According to r2SCAN meta-GGA, Se substituting for S in TaSnS2 (P63/mmc) (1 in 16) (remark: doubtful) has a D(E) averaged from about 0.4 eV below to about 0.4 eV above E_F of 0.249 states/eV per atom.
At the r2SCAN meta-GGA level, Bi substituting for Fe in FeAl2O4 (Fd-3m) (1 in 4) (remark: doubtful) shows a D(E) averaged from about 0.4 eV below to about 0.4 eV above E_F of 0.237 states/eV per atom and a spin polarization near E_F of -14.81 %.
At the r2SCAN meta-GGA level, W at the Mo position (W_{Mo}) in C15 Mo2Zr (substitution level 1/16) shows a D(E) averaged from about 0.4 eV below to about 0.4 eV above E_F of 0.540 states/eV per atom.
At the GGA-PBE level, Sn at the Ga position (Sn_{Ga}) in GaRu3 (P6_3/mmc, hexagonal) (substitution level 1/6) shows a D(E) averaged from about 0.4 eV below to about 0.4 eV above E_F of 1.336 states/eV per atom, a spin polarization near E_F of 1.53 %, a total spin magnetic moment of the cell of 4.99 μ_B and a maximum site-projected spin moment of 0.303 μ_B.
At the r2SCAN meta-GGA level, Ti4Hf2C3N3 (P1, triclinic) shows a D(E) averaged from about 0.4 eV below to about 0.4 eV above E_F of 0.289 states/eV per atom.
At the DFT-LDA level, WSiC2 (P3m1, trigonal) shows a D(E) averaged from about 0.4 eV below to about 0.4 eV above E_F of 0.354 states/eV per atom.
According to GGA-PBEsol, IrNi3Si4 (Pm, monoclinic) has a D(E) averaged from about 0.4 eV below to about 0.4 eV above E_F of 0.284 states/eV per atom.
According to PBE+D3(BJ), Nb3Se2S4 (P1, triclinic) (remark: doubtful) has a D(E) averaged from about 0.4 eV below to about 0.4 eV above E_F of 0.691 states/eV per atom.